First-principles data

Within GGA-PBEsol, randomly placed Hf atoms on Al sites in RuAl (space group Pm-3m) (11.8 per 100 lattice sites, or 24% of the Al sites) is found to have a shortest distance from Hf to the nearest Hf of 3.06 Å, a shortest distance from Hf to the nearest Al of 2.92 Å, a shortest distance from Hf to the nearest Ru of 2.58 Å, a shortest distance from Al to the nearest Al of 2.92 Å, a shortest distance from Al to the nearest Ru of 2.54 Å and a shortest distance from Ru to the nearest Ru of 2.83 Å.
Within GGA-PBEsol, hafnium atoms randomly occupying silicon lattice sites in NiSi (space group No. 62) (3.1 per 100 lattice sites, or 6% of the Si sites) (remark: many defects may have changed form on relaxing) is found to have a shortest distance from Hf to the nearest Hf of 2.97 Å, a shortest distance from Hf to the nearest Si of 2.64 Å, a shortest distance from Hf to the nearest Ni of 2.43 Å, a shortest distance from Si to the nearest Si of 2.46 Å, a shortest distance from Si to the nearest Ni of 2.19 Å and a shortest distance from Ni to the nearest Ni of 2.38 Å.